DFT results

Within PBEsol, HfO₅W in No. 8 (remark: doubtful) is found to have a hole effective mass (harmonic mean over directions) of 1.326 m0.
Within vdW-DF-C09, ordered Cd₀.₈Hg₀.₂Te in No. 8 is found to have a hole effective mass (harmonic mean over directions) of 0.108 m0.
AsHg₃ISe₄ in No. 186 (under 3 GPa) was studied in RPBE, where its hole effective mass (harmonic mean over directions) equals 0.847 m0.
Ag₂Mg₃S₄ in No. 215 was studied in PBEsol, where its hole effective mass (harmonic mean over directions) equals 0.311 m0, its Hill shear modulus equals 16.99 GPa, its Young's modulus (Voigt–Reuss–Hill average) equals 46.47 GPa, its C11 equals 78.02 GPa and its C12 equals 48.51 GPa.
Within PBE, HgMg₅Se₂Te₄ in No. 156 is found to have a hole effective mass (harmonic mean over directions) of 0.246 m0, a Hill shear modulus of 13.05 GPa, a Young's modulus (Voigt–Reuss–Hill average) of 35.00 GPa, a C11 of 55.72 GPa and a C12 of 30.10 GPa.
AlO₃Sc in No. 161 was studied in PBE, where its hole effective mass (harmonic mean over directions) equals 1.095 m0.
Within r2SCAN, ordered PbHf₀.₅Ti₀.₅O₃ in No. 123 is found to have a hole effective mass (harmonic mean over directions) of 0.461 m0.
Within GLLB-SC, an ultrathin sheet of O₂PbSn is found to have a hole effective mass (harmonic mean over directions) of 4.535 m0.
Within r2SCAN, cubic CaO₃Zr in No. 221 (remark: doubtful) is found to have a hole effective mass (harmonic mean over directions) of 1.299 m0.
Within r2SCAN+D3(BJ)-ATM, Sc7InN8 in C2/m (-0.5% biaxial strain in the (010) plane) is found to have a hole effective mass (harmonic mean over directions) of 0.448 m0, an E_strained − E_unstrained of 0.874 meV/atom and a mean in-plane normal stress in the tension-positive convention of -2.464 GPa.
CsH₂O₃PTe in No. 8 was studied in r2SCAN (remark: doubtful), where its hole effective mass (harmonic mean over directions) equals 1.385 m0.
Cs₂I₆PbSn in No. 26 was studied in LDA (remark: doubtful: the k-points may have missed a band edge, or a crossing of bands), where its hole effective mass (harmonic mean over directions) equals 0.756 m0.